First-principles data

Compound & Symmetry & Case & Theory & Remark & Result & expt. \\
\hline
monoclinic benzene (C6H6) & P21/c & - & rVV10 & doubtful & hole effective mass (harmonic mean over directions) 2.515 mₑ & - \\
CH4 & I-43m & at 1.5 GPa & LDA & doubtful: the pseudopotential, basis or grid may have caused an error & hole effective mass (harmonic mean over directions) 1.227 mₑ & - \\
Al4 As4 Ga1 Sb1 & Imm2 & under biaxial strain of +1.5% in the (001) plane & PBEsol & - & hole effective mass (harmonic mean over directions) 0.201 mₑ; energy relative to the unstrained structure 3.253 meV/atom; average in-plane normal stress (+ tensile, − compressive) 1.448 GPa & - \\
B1 C4 Cu1 N4 & P$\bar{4}$3m & - & r²SCAN & doubtful & hole effective mass (harmonic mean over directions) 3.894 mₑ & - \\
YVS4 & I41/a & - & r²SCAN & - & hole effective mass (harmonic mean over directions) 1.357 mₑ & - \\
C8H5ClP4 & P-1 & - & r2SCAN+D4 & - & hole effective mass (harmonic mean over directions) 2.029 mₑ & - \\
Li2Ga2SiS6 & Cc & - & LDA & - & hole effective mass (harmonic mean over directions) 0.901 mₑ & - \\
Mg7S5Se2 & R-3m & - & r²SCAN & - & hole effective mass (harmonic mean over directions) 0.566 mₑ & - \\
Cd1 I3 & C2 & - & PBEsol & - & hole effective mass (harmonic mean over directions) 1.256 mₑ & - \\
InGaS3 & P61 & -1.5% uniaxial strain along [0001] & r²SCAN & - & hole effective mass (harmonic mean over directions) 1.761 mₑ; energy relative to the unstrained structure 0.974 meV/atom; axial stress under uniaxial loading (tensile positive) -0.819 GPa & - \\
Al4 As4 S1 Zn1 & R3m & under biaxial strain of -1.2% in the (0001) plane & MS2 & - & hole effective mass (harmonic mean over directions) 0.364 mₑ & - \\
Mg1 O6 Ta2 & P4$_2$/mnm & +3% strain along [110], no Poisson relaxation & r²SCAN & - & hole effective mass (harmonic mean over directions) 2.141 mₑ; energy relative to the unstrained structure 12.26 meV/atom; axial stress under uniaxial loading (tensile positive) 11.06 GPa & - \\
K1 Lu1 S2 & R$\bar{3}$m & - & r2SCAN+SOC & - & hole effective mass (harmonic mean over directions) 0.542 mₑ & - \\
Ca1 Pb2 Te3 & I4/mmm & - & r²SCAN & doubtful & hole effective mass (harmonic mean over directions) 0.176 mₑ & - \\
C$_2$H$_8$ClN & C2/m & - & r2SCAN+D4 & - & hole effective mass (harmonic mean over directions) 2.075 mₑ & - \\
Ba2 Pb1 Te3 & P$\bar{3}$m1 & - & PBEsol & - & hole effective mass (harmonic mean over directions) 0.465 mₑ & - \\
Al1 Ga1 S4 Zn1 & I$\bar{4}$ & under biaxial strain of +2.4% in the (001) plane & r2SCAN+rVV10 & - & hole effective mass (harmonic mean over directions) 0.605 mₑ & - \\
Ba3 Ni4 O8 Sr1 & Imm2 & +1% uniaxial deformation along [001] & PBEsol & doubtful: the gap is so narrow that the bands may be inverted & hole effective mass (harmonic mean over directions) 1.110 mₑ & - \\
F10 Hf1 In2 Zr1 & Cm & - & PBEsol & doubtful & hole effective mass (harmonic mean over directions) 1.301 mₑ & - \\
C9H9ClN2O2 & P-1 & +0.8% biaxial strain in the (001) plane & r2SCAN+D3(BJ) & - & hole effective mass (harmonic mean over directions) 2.726 mₑ; energy relative to the unstrained structure 0.063 meV/atom; average in-plane normal stress (+ tensile, − compressive) 0.157 GPa & - \\
Ga4 O8 Ti1 & C2/m & external pressure of 2 GPa & r²SCAN & - & hole effective mass (harmonic mean over directions) 3.150 mₑ & - \\
Mg6 S1 Se1 Te4 & P3m1 & - & r²SCAN & - & hole effective mass (harmonic mean over directions) 0.611 mₑ & - \\
Ce1 Li2 N2 & P$\bar{3}$m1 & - & PBEsol & - & hole effective mass (harmonic mean over directions) 0.973 mₑ & - \\
Cs2TlCl5 & I4mm & -1.5% uniaxial strain along [110] & PBEsol & - & hole effective mass (harmonic mean over directions) 2.033 mₑ; energy relative to the unstrained structure 0.311 meV/atom; axial stress under uniaxial loading (tensile positive) -0.149 GPa & - \\
Cs2 F5 Ir1 & P4/mmm & - & r²SCAN & doubtful & hole effective mass (harmonic mean over directions) 4.634 mₑ & - \\
GaAl4P4As & R3m & - & r²SCAN & - & hole effective mass (harmonic mean over directions) 0.356 mₑ & - \\
Al1 In3 P3 Sb1 & Pm & - & EV93 & - & hole effective mass (harmonic mean over directions) 0.184 mₑ & - \\
trigonal Se & - & under +3% shear between [11$\bar{2}$0] and [0001] & rev-vdW-DF2 & doubtful: it relaxed to a cell whose proportions differ from the given one's by over 8% & hole effective mass (harmonic mean over directions) 0.211 mₑ; median optical transition energy 2.283 eV; energy relative to the unstrained structure 2.390 meV/atom; shear stress 1.018 GPa & unstrained Se (trigonal, P3121): hole mass = 1.4 m_e (density-of-states) \\
Ag2 Co1 S4 Sn1 & I$\bar{4}$ & - & mBEEF & - & hole effective mass (harmonic mean over directions) 0.868 mₑ; largest single-site spin moment (m$_{max}$) 2.245 μB & - \\
Be2 Hg2 Mg1 Te5 & R3m & - & PBEsol & - & hole effective mass (harmonic mean over directions) 0.202 mₑ & - \\
Cs2N3I & P4/mbm & - & HSE06 & doubtful & hole effective mass (harmonic mean over directions) 1.302 mₑ & - \\
C$_8$H$_{24}$N$_6$NiO$_4$ & P$\bar{1}$ & - & LDA+U & doubtful & hole effective mass (harmonic mean over directions) 3.017 mₑ & - \\